BaAu6In4 (P-6) | r²SCAN | shear modulus 17.9 GPa | elastic modulus 49.8 GPa | Poisson ratio 0.39 | crystal density 12 g/cm³ | bulk modulus 75.5 GPa | universal elastic anisotropy index 0.26
CaAg₂GaAl (Imm2) | r²SCAN | shear modulus 16.1 GPa | elastic modulus 44.6 GPa | Poisson ratio 0.38 | crystal density 5.66 g/cm³ | bulk modulus 60.2 GPa | universal elastic anisotropy index 0.92
LaMgNi₂Zn₂ (P3̄m1) | r²SCAN | shear modulus 34.7 GPa | elastic modulus 91.7 GPa | Poisson ratio 0.32 | crystal density 6.46 g/cm³ | bulk modulus 83.9 GPa | universal elastic anisotropy index 0.35
CuCd2InSe4 (Cm) | r2SCAN+rVV10 | shear modulus 17.2 GPa | elastic modulus 46.9 GPa | Poisson ratio 0.36 | crystal density 5.69 g/cm³ | bulk modulus 56.0 GPa | universal elastic anisotropy index 0.30
Ca₂YZn (P4mm) | r²SCAN | shear modulus 20.6 GPa | elastic modulus 50.2 GPa | Poisson ratio 0.22 | crystal density 3.07 g/cm³ | bulk modulus 29.5 GPa | universal elastic anisotropy index 0.12
K₂MgSn₂S₆ (C2/m) | r2SCAN+rVV10 | shear modulus 24.6 GPa | elastic modulus 61.6 GPa | Poisson ratio 0.25 | crystal density 3.26 g/cm³ | bulk modulus 40.1 GPa | universal elastic anisotropy index 0.76
RbAgAu₂S₂ (C2/m) | r2SCAN+rVV10 | shear modulus 9.0 GPa | elastic modulus 23.5 GPa | Poisson ratio 0.31 | crystal density 6.84 g/cm³ | bulk modulus 18.2 GPa | universal elastic anisotropy index 2.3
K(H₃PO₄)(H₂PO₄) (P2₁/c) | r²SCAN | shear modulus 8.9 GPa | elastic modulus 23.0 GPa | Poisson ratio 0.29 | crystal density 2.13 g/cm³ | bulk modulus 18.0 GPa | universal elastic anisotropy index 0.67
LiBaSb (P6₃/mmc) | r2SCAN+rVV10 | shear modulus 26.2 GPa | elastic modulus 62.4 GPa | Poisson ratio 0.19 | crystal density 4.66 g/cm³ | bulk modulus 33.2 GPa | universal elastic anisotropy index 0.27
Y₅Sc₄Pd₄ (I4/m) | r²SCAN | shear modulus 19.4 GPa | elastic modulus 53.0 GPa | Poisson ratio 0.37 | crystal density 5.55 g/cm³ | bulk modulus 66.5 GPa | universal elastic anisotropy index 0.74
TaNb3Ni2 (Fmm2) | r²SCAN | shear modulus 72.6 GPa | elastic modulus 195 GPa | Poisson ratio 0.35 | crystal density 10.3 g/cm³ | bulk modulus 210 GPa | universal elastic anisotropy index 0.25
Ni₅(PO₄)₂(P₂O₇)₂ (P2₁/c) | r2SCAN+U | shear modulus 39.9 GPa | elastic modulus 99.1 GPa | Poisson ratio 0.24 | crystal density 3.40 g/cm³ | bulk modulus 62.5 GPa | universal elastic anisotropy index 0.28